- Fe3Ir4Ga in P4/mmm, #123: HSE06 hybrid DFT (remark: without LO-TO splitting) highest optical phonon frequency at Γ 304 cm⁻¹
- Pd3Sn in Pmmn, #59, in the unit cell of Cu3Sn: PET-OMAD-S (machine-learned potential) (remark: without LO-TO splitting) highest optical phonon frequency at Γ 309 cm⁻¹
- tetragonal WO3 in P4/ncc, +3% uniaxial strain along [110]: DFT (PBEsol) (remark: without LO-TO splitting) highest optical phonon frequency at Γ 1049 cm⁻¹
- As2Te2Se in P21/m, #11: DFT (PBEsol) (remark: without LO-TO splitting) highest optical phonon frequency at Γ 220 cm⁻¹
- ZrNbAl4 in F-43m, #216, biaxially strained by +1% in the (001) plane: DFT (PBEsol) (remark: without LO-TO splitting) highest optical phonon frequency at Γ 512 cm⁻¹
- Sc2AlN3 in P2/m, #10: DFT (PBEsol) (remark: without LO-TO splitting) highest optical phonon frequency at Γ 727 cm⁻¹
- ZrNbSb in I4/mmm, #139, biaxially strained by +1% in the (100) plane: r2SCAN meta-GGA (remark: without LO-TO splitting) highest optical phonon frequency at Γ 241 cm⁻¹
- CaLa2Ir in R3m, at 4 GPa: HSE06 hybrid DFT (remark: without LO-TO splitting) highest optical phonon frequency at Γ 151 cm⁻¹
- Hf3Ru2Ni in P4/mmm: DFT (PBEsol) (remark: without LO-TO splitting) highest optical phonon frequency at Γ 200 cm⁻¹
- AgAuO2 in Pmmm: PET-OMAD-S (machine-learned potential) (remark: without LO-TO splitting) highest optical phonon frequency at Γ 550 cm⁻¹
- Y2PdCd in P4/mmm: PET-OMAD-S (machine-learned potential) (remark: without LO-TO splitting) highest optical phonon frequency at Γ 167 cm⁻¹
- CaFe2Si2 in I4/mmm, #139, [100] axis strained uniaxially by +1%: HSE06 hybrid DFT (remark: doubtful; without LO-TO splitting) highest optical phonon frequency at Γ 371 cm⁻¹
- AlIn6GaN8 in P3m1: PET-OMAD-S (machine-learned potential) (remark: without LO-TO splitting) highest optical phonon frequency at Γ 727 cm⁻¹
- Be4ZrTi in Immm: HISS (remark: without LO-TO splitting) highest optical phonon frequency at Γ 639 cm⁻¹
- Ta4ZrNbW2Co4 in Amm2, #38, +1.5% (001) biaxial strain, out-of-plane dimension fixed: DFT (PBEsol) (remark: without LO-TO splitting) highest optical phonon frequency at Γ 314 cm⁻¹
- L12 Ni3Ge in Pm-3m: CHGNet 0.3.0 (machine-learned potential) (remark: without LO-TO splitting) highest optical phonon frequency at Γ 199 cm⁻¹
- BaSrGe in F-43m, #216: vdW-DF2 (remark: without LO-TO splitting) highest optical phonon frequency at Γ 100 cm⁻¹
- CuSiP2 in I-42d, #122: HSE06 hybrid DFT (remark: without LO-TO splitting) highest optical phonon frequency at Γ 477 cm⁻¹
- Pb3ZnS2Se2 in R3m, #160: DFT (PBEsol) (remark: without LO-TO splitting) highest optical phonon frequency at Γ 233 cm⁻¹
- Mg2CdZnTe4 in Pmm2, +3.38% shear strain between [010] and [100]: DFT (PBEsol) (remark: without LO-TO splitting) highest optical phonon frequency at Γ 263 cm⁻¹
- CsK2I3 in P-3m1: WC (remark: without LO-TO splitting) highest optical phonon frequency at Γ 122 cm⁻¹
- Rb2ZnF4 in I4/mmm, #139, in the unit cell of Rb2CdF4: r2SCAN meta-GGA (remark: doubtful: two programs disagree under PBEsol; without LO-TO splitting) highest optical phonon frequency at Γ 413 cm⁻¹
- Sr2SiF8 in C2/m, +2% uniaxial strain along [001]: r2SCAN meta-GGA (remark: without LO-TO splitting) highest optical phonon frequency at Γ 804 cm⁻¹
- AlB2-type MgB2 in P6/mmm: r2SCAN meta-GGA (remark: without LO-TO splitting) highest optical phonon frequency at Γ 709 cm⁻¹